First-principles data

Calculations on MoO2Cl2 adsorbed on a full inhibitor layer of bis(dimethylamino)dimethylsilane (bound by SiMe2(NMe2)2 + H* → SiC4H12N* + C2H7N; 1.7 per nm²), less one molecule per cell, on amorphous HfO₂ surface bearing 6.7 OH groups per nm² (slab cell with a surface area of 1.19 nm²) with optB88-vdW//r2SCAN+rVV10 (remark: not checked against measurements; includes a rearrangement of the surface; one patch of a glass that a learned potential made) yield an adsorption energy for molecular (undissociated) adsorption, negative if favorable of -1.50 eV.

Calculations on HfCl4 adsorbed on a full inhibitor layer of aniline (bound by aniline → C6H6N* + ½ H2; 3.5 per nm²), less one molecule per cell, on (2×1) oxygen-covered W(110) surface (½ ML in threefold sites) (slab cell with a surface area of 1.70 nm²) with rev-vdW-DF2//r2SCAN+rVV10 (remark: not checked against measurements; the inhibitors move aside, over an unknown barrier) yield an adsorption energy for molecular (undissociated) adsorption, negative if favorable of -0.62 eV.

Calculations on bis(cyclopentadienyl)nickel adsorbed on a full inhibitor layer of (dimethylamino)trimethylsilane (bound by SiMe3(NMe2) + H* → SiC3H9* + C2H7N; 2.8 per nm²) on amorphous SiO₂ surface bearing 4.1 OH groups per nm² (slab cell with a surface area of 1.45 nm²) with HSE06-D3(BJ)//r2SCAN+rVV10 (remark: not checked against measurements; one patch of a glass that a learned potential made; the slab has a lower form) yield an adsorption energy for molecular (undissociated) adsorption, negative if favorable of -0.58 eV.

Calculations on (1,3-cyclohexadiene)(p-cymene)ruthenium adsorbed on a full inhibitor layer of aniline (bound by aniline → C6H6N* + ½ H2; 4.5 per nm²), less one molecule per cell, on clean TiN (100) facet (slab cell with a surface area of 1.78 nm²) with r2SCAN+rVV10 (remark: not checked against measurements; its electronic state is in doubt) yield an adsorption energy for molecular (undissociated) adsorption, negative if favorable of -0.94 eV.

With rev-vdW-DF2//r2SCAN+rVV10, we obtain for RuO4 adsorbed on a full inhibitor layer of octylphosphonic acid (bound by OctPO3H2 → PC8H18O3* + ½ H2; 5.4 per nm²) on bare (111) face of copper (slab cell with a surface area of 1.48 nm²) (remark: not checked against measurements) an adsorption energy for molecular (undissociated) adsorption, negative if favorable of -0.32 eV.

With rev-vdW-DF2//r2SCAN+rVV10, we obtain for tetrakis(dimethylamido)hafnium adsorbed on a full inhibitor layer of 1-octanethiol (bound by OctSH → C8H17S* + ½ H2; 5.7 per nm²), less one molecule per cell, on bare (0001) face of ruthenium (slab cell with a surface area of 1.57 nm²) (remark: not checked against measurements; the reference layer relaxed to a lower form) an adsorption energy for molecular (undissociated) adsorption, negative if favorable of -0.55 eV.